production of NH₂⁻ plus H₂NS by dissociative attachment of a free electron to vapor-phase S(NH₂)₂ by B2GP-PLYP-D3(BJ)//ωB97X-D3(BJ) (remark: not checked against measurements) => thermodynamic energy threshold E_thr at 0 K 1.78 eV
amorphous Si₃N₄ with surface densities of 4.3 NH₂ and 4.3 NH per nm², tris(cyclopentadienyl)lanthanum adsorbed, supercell area 1.16 nm², p_gas = 10 Pa by transition-state theory on r2SCAN+rVV10 (remark: not checked against measurements; one patch of a glass that a learned potential made; the slab has a lower form) => lg θ_eq for molecular adsorption at 250 °C, with no reactions considered -0.9
non-crystalline SiO₂ with 4.1 surface OH groups per square nanometer, reaction O-H* + Ti(NMe2)4 → O-Ti(NMe2)3* + HNMe2 (Ti(NMe2)4 = tetrakis(dimethylamido)titanium) at a full inhibitor layer of acetic acid (bound by AcOH + OH* → C2H3O2* + H2O; 3.4 per nm²), less one molecule per cell,, supercell area 1.45 nm², p_gas = 10 Pa by transition-state theory on HSE06-D3(BJ)//r2SCAN+rVV10 (remark: not checked against measurements; from a constrained structure, not a true saddle; one patch of a glass that a learned potential made; the separated products may be too high; the slab has a lower form; with estimated vibrations) => log₁₀ of the net reaction rate per surface site (s⁻¹) at 150 °C, side reactions ignored 2.3, log₁₀ of the net reaction rate per surface site (s⁻¹) at 250 °C, side reactions ignored 0.9, log₁₀ of the net reaction rate per surface site (s⁻¹) at 350 °C, side reactions ignored -0.1
cleavage of the Si–O bond in the Zr silicate model cluster Si(OH)₃-OZr(OH)₃ by aqueous OH⁻, with 3 extra explicit water molecules and 1 M etchant, via an associative route by r2SCAN-D4/SMD//B3LYP-D4 (remark: this method missed its lab check; the change with temperature is unreliable; the metal has fewer neighbors than in many solids, so may react far more easily than its film; the metal may hold too few waters; forms with a further bridge, which can be much lower, were left out) => common logarithm of the transition-state theory (TST) rate per bond per second in 1 molar etchant at 80 °C 1.0
a-InGaZnO₄ (cooling rate 3 K/ps), Zn atom (bonded to 4 O; 3.47 Å from the defect) at an O vacancy (charge +2; the missing O was bonded to 1 In, 1 Ga and 1 Zn; nearest metals Zn at 2.3 Å, Zn at 2.8 Å, Ga at 3.0 Å, Ga at 3.0 Å and In at 3.2 Å) by LAK on r2SCAN geometries (remark: such values missed their lab check; a learned potential made the glass) => ⁶⁷Zn NQCC (C_Q) 22.4 MHz
polar orthorhombic (Pca21) ZrO₂ with Sr on 3.12% of the cation sites and compensating vacancies on 1.56% of the O sites, (001) thin film under +1% epitaxial strain, equal biaxial, one Zr₃₁SrO₆₃ SQS supercell, single-domain, Cartesian 1 along the longest lattice vector of the polar cell, 3 along +P with fluorite as the zero of polarization by LDA (remark: not checked against measurements) => e33 piezoelectric coefficient -1.98 C/m², e31 piezoelectric coefficient -1.44 C/m², e32 piezoelectric coefficient -1.83 C/m², e15 piezoelectric coefficient -0.27 C/m², e24 piezoelectric coefficient 0.64 C/m²
wurtzite AlN, arsenic at the nitrogen position, charge +3, spin 1/2, about C1 symmetry, nucleus: As with 1 N at 1.97 Å and 4 Al at 2.28 to 2.53 Å, part of the defect and with the most spin by DD-PBE0 on HSE06 geometries => eQV_zz/h at the ⁷⁵As nucleus -373 MHz, atomic spin population (Voronoi partitioning) 0.509 electrons
clean Mo(110), reaction MoCl5 → MoCl4* + Cl* at a full inhibitor layer of N,N-dimethylaniline (bound by PhNMe2 → C8H10N* + ½ H2; 2.0 per nm²), lateral cell area: 1.54 nm² by rev-vdW-DF2//r2SCAN+rVV10 (remark: not checked against measurements) => reaction energy to the adsorbed products, relative to the separated reactants -2.32 eV
O-vacancy defect in a-In-Ga-Zn-O of metal composition In:Ga:Zn = 1:1:2 (atomic) by DD-PBE0 (remark: a learned potential made the glass; not checked against measurements) => σ[ε(+2/0)] over samples, each charge at its lowest-energy site 0.15 eV
Al₃O₃N with an amorphous structure, one He atom, transition state for passage through the bottleneck of one cell (ring of 5 Al, 1 N and 4 O), centred 1.67 Å from the nearest atom of the undeformed glass, tightest contact He to O at 1.93 Å by r2SCAN+rVV10 (remark: a learned potential made the glass) => Bader charge on He -0.06 e, largest shift in position of a host atom 0.33 Å, energy cost of deforming the glass 0.47 eV
isolated Mo adatom on Ru(0001) under 1.5% biaxial compressive strain by r2SCAN+rVV10 => shortest adatom–Ru bond length at the global-minimum site 2.33 Å, height above the topmost atom of the clean surface at the most stable adsorption site 1.76 Å, Bader charge at the most stable site 0.52 e, absolute Hirshfeld spin moment of the adatom at its most stable site 0.00 μ_B, hcp−fcc hollow-site energy difference -0.490 eV
non-polar orthorhombic (Pbcn) Hf0.5Zr0.5O2 with W on 12.5% of the cation sites and compensating vacancies on 6.25% of the cation sites, stress-free, one quasi-random Zr14Hf12W4O64 cell by r2SCAN (remark: not checked against measurements) => smallest pseudocubic lattice constant 4.975 Å, intermediate pseudo-cubic cell parameter 5.141 Å, largest of the three pseudocubic cell lengths 5.492 Å
bare TiN(100), inhibitor layer of isopropanol (bound by iPrOH → C3H7O* + ½ H2), 1.78 nm² cell by r2SCAN+rVV10 (remark: this method missed its lab check on layers' densities and losses; its electronic state is in doubt) => stepwise reaction energy per added molecule for a coverage increase from 0 to 0.6 molecules/nm² -1.50 eV, stepwise reaction energy per added molecule for a coverage increase from 0.6 to 1.1 molecules/nm² -1.57 eV, stepwise reaction energy per added molecule for a coverage increase from 1.1 to 1.7 molecules/nm² -1.61 eV, stepwise reaction energy per added molecule for a coverage increase from 1.7 to 2.2 molecules/nm² -1.67 eV, stepwise reaction energy per added molecule for a coverage increase from 2.2 to 2.8 molecules/nm² -1.60 eV, stepwise reaction energy per added molecule for a coverage increase from 2.8 to 3.4 molecules/nm² -1.62 eV
zinc-blende ZnSe (No. 216), interstitial silicon by HSE06 (remark: a lower state may be missing; a charge may not be stable; the host's gap may be too narrow; this method missed its lab check) => double donor level (+2/+1) above E_v 1.54 eV, double donor level (+2/+1) below E_c 0.89 eV, donor level (+1/0) above E_v 1.56 eV, donor level (+1/0) below E_c 0.86 eV
monoclinic ZrO₂, tin at the zirconium position, charge +1, spin 1/2, about C1 symmetry, nucleus: Zr with 7 O at 2.05 to 2.27 Å, 2.27 Å from the atom with the most spin by PBEsol on HSE06 geometries (remark: the isotropic part is numerically unsure by about 3 MHz; the isotropic part lacks core polarization) => a_iso(⁹¹Zr) 5.84 MHz
polar orthorhombic (Pca21) Hf0.5Zr0.5O2 with V on 6.25% of the cation sites and N on 3.12% of the anion sites, stress-free, one quasi-random Hf15Zr15V2O62N2 cell, uniform polarization reversal through the tetragonal structure by PBEsol (remark: not checked against measurements) => activation barrier for ferroelectric switching 58.2 meV per formula unit, energy offset of the reversed-polarization state from the starting state, without dopant migration 9.2 meV per formula unit, ½ΔP on switching, c-axis component 50.4 μC/cm²